Simulation summary

| crystal | case | functional | remark | restoring force on the departing fragment at 14.8 fs [eV/Å] | restoring force on the departing fragment at 32.8 fs [eV/Å] | restoring force on the departing fragment at 53.8 fs [eV/Å] | restoring force on the departing fragment at 80.8 fs [eV/Å] | restoring force on the departing fragment at 112.3 fs [eV/Å] | restoring force on the departing fragment at 148.3 fs [eV/Å] |
|---|---|---|---|---|---|---|---|---|---|
| amorphous HfO2 with 6.7 OH per nm², then with OH replaced by Cl at 1.7 per nm² | recoil ejection of HfCl from the surface, kick along the outward normal to the group HfCl as a whole with ligands that it shared with its neighbours, which has 6 Hf-O and 1 Cl-Hf bonds to the surface and whose Hf lies 3.57 Å below the highest atom, 1.19 nm² cell at 0 K, one trajectory after a recoil of 13.71 eV, the departing fragment being the kicked atoms with any ligands that hung on them, less any that have broken away | r2SCAN molecular dynamics | may be off, as the trajectory didn't conserve energy well; a learned potential made the glass | 7.38 | 6.86 | 4.43 | 1.54 | 1.57 | 1.85 |